1. tetragonal ScNiCu₂ in I-4m2: DFT (r2SCAN) unscreened Drude ħω_p 4.45 eV, position of the lowest plasmon resonance 12.98 eV, solar absorptance of an opaque sample 45 %, visible transmittance T_vis at a film thickness of 10 nm 21 %, hyperbolic bandwidth 0.00 eV, mean ε2 over 800–2500 nm (interband only, no Drude term) 20
2. MnSc2UO8 in Cmmm: r2SCAN+U shifted to the HSE06 gap absorption threshold for vertical transitions at α = 1 μm⁻¹ 3.26 eV, computed energy difference ΔE (absorption onset minus band gap) 0.47 eV, absorption threshold for vertical transitions at α = 10 μm⁻¹ 3.78 eV, direct contribution to the absorption coefficient at 589 nm 0.00 per μm, ideal solar cell efficiency η (thickness L = 0.5 μm, direct absorption) 2.1 %
3. orthorhombic La₄FeO₈ in Cmmm: r2SCAN+U ⟨V_Bader⟩(La) 17.7 Å^3, ⟨V_Bader⟩(Fe) 6.7 Å^3, ⟨V_Bader⟩(O) 13.1 Å^3
4. monoclinic CsCeS₂Cl in P2₁/m: r2SCAN+rVV10 shifted to the HSE06 gap computed energy difference ΔE (absorption onset minus band gap) 0.27 eV, absorption threshold for vertical transitions at α = 10 μm⁻¹ 2.67 eV, direct contribution to the absorption coefficient at 589 nm 0.00 per μm, ideal solar cell efficiency η (thickness L = 0.5 μm, direct absorption) 9.8 %
5. monoclinic Na₂PmBiS₄ in P2/m: DFT (r2SCAN) electron effective mass 0.42 mₑ
6. TlCoTaS3 in P21/m: DFT (r2SCAN) formation energy from the elements -0.8 eV/atom
7. monoclinic Cs₂Au₂PaTe₄ in C2/m: r2SCAN+rVV10 electron effective mass 8.00 mₑ
8. La2InSn2 in P4/mbm: DFT (r2SCAN) ⟨V_Bader⟩(La) 25.8 Å^3, ⟨V_Bader⟩(In) 33.6 Å^3, ⟨V_Bader⟩(Sn) 33.7 Å^3
9. LaYBi2 in R-3m: r2SCAN+rVV10 Bi 6p orbital occupancy per atom 3.8, occupied Bi 6p band center relative to the Fermi level -1.99 eV
10. VNi9Zn2 in P4/mmm: DFT (r2SCAN) ratio of absorption cross-section to particle volume for a small sphere suspended in water at wavelengths of 400 to 700 nm 12 μm²/μm³, ratio of absorption cross-section to particle volume for a small sphere suspended in water at wavelengths of 700 to 1350 nm 2.3 μm²/μm³
11. monoclinic RbTaOBr₄ in C2: r2SCAN+rVV10 mh* (∥ b) 0.87 mₑ, effective hole mass 13° away from the [101] direction 4.6 mₑ, effective hole mass 16° away from the [10−1] direction 15 mₑ
12. NbVAl in Imma: DFT (r2SCAN) ⟨V_Bader⟩(Nb) 18.0 Å^3, ⟨V_Bader⟩(V) 14.6 Å^3, ⟨V_Bader⟩(Al) 14.4 Å^3
13. orthorhombic CaNi₂O₄ in Pbcm: r2SCAN+U formation energy from the elements -1.6 eV/atom
14. cubic dibarium silicide in Fm-3m: DFT (r2SCAN) electron effective mass 0.85 mₑ
15. tetragonal LiIn₃As₂Se₂ in P-4m2: r2SCAN+rVV10 splitting of the top two valence bands 0.00 eV
16. hexagonal Zr₅AlPb₃ in P6₃/mcm: DFT (r2SCAN) ⟨V_Bader⟩(Zr) 17.8 Å^3, ⟨V_Bader⟩(Al) 20.6 Å^3, ⟨V_Bader⟩(Pb) 30.3 Å^3